Within MS0, a neutral gallium vacancy defect (v_Ga) (site 3 of 5) in orthorhombic Ga7AlSb8 (Pmm2) (32-atom cell, from the pure elements) (remark: doubtful: it includes the strain energy of another functional's geometry) is found to have a formation energy of 2.4 eV. Hf8Ni4AsP3 (Cm) was studied in DFT-r2SCAN, where its mean distance from P to its 2 nearest neighbours equals 2.293 Å and its mean distance from As to its 2 nearest neighbours equals 2.369 Å. Mn substituting for Al in RuAl2 (I4/mmm) (1 in 32) was studied in r²SCAN+rVV10, where its net spin moment of the cell equals 4 μB and its largest spin moment on one atom equals 3.821 μB. Within DFT-PBEsol, a tin-on-antimony substitution (Sn_Sb) in rhombohedral La3Mn2Sb3O14 (R-3m) (1 in 6) is found to have a calculated gap between filled and empty levels of 0.000 eV.